DFT results

With r2SCAN meta-GGA, we obtain for RbAuBr4 (P21/c) an incompressibility of 11 GPa.
Calculations on trigonal ZrLi$_2$F$_6$ with DFT (PBE) yield a total magnetic moment per atom of 0.00 Bohr magnetons per atom.